rev-vdW-DF2 run on La4Ni3Sb8 (space group Fmm2, orthorhombic) finished: N(E) within ~0.4 eV of EF = 0.589 states/eV per atom